Simulation summary

1. Pd3Zn2In (P4/mmm), -3.6% uniaxial strain along [100], other dimensions held: PET-MAD-S 1.6 (machine-learned potential) energy relative to the unstrained cell 9.830 meV/atom, uniaxial stress, positive in tension -6.171 GPa